When ordered Cs0.75Rb0.25H (I4/mmm) is calculated with r2SCAN + SOC, the spin splitting of the valence band is 0.00 meV, the valence-band linear Rashba/Dresselhaus spin-splitting coefficient is 0.00 eV Å, the spin splitting ΔCB is 0.00 meV and the conduction-band spin-splitting constant α is 0.00 eV Å.

When Ag1 Cl6 Na1 Sn1 (P-31c) is calculated with r2SCAN+rVV10, the electric field gradient (EFG) Vzz at tin nuclei is 0.27 ×10²¹ V/m², the Sn-site field-gradient asymmetry parameter is 0.00, the electric field gradient (EFG) Vzz at chlorine nuclei is 18.1 ×10²¹ V/m², the Cl-site field-gradient asymmetry parameter is 0.36, the size of the Cl NMR quadrupolar coupling CQ is 35.8 MHz and the highest Cl NQR frequency is 18.3 MHz.